DFT results

- beta-Si3N4 (P63/m): revPBE effective mass of electrons 0.51 m_0 [experiment: Si3N4 (amorphous): electron mass = 0.5 m_e (film, approximate value)]
- ordered Hf0.25Ti0.75O2 (Immm, orthorhombic), under biaxial strain of +2.25% in the (001) plane: GLLB-SC (remark: doubtful) effective mass of electrons 1.09 m_0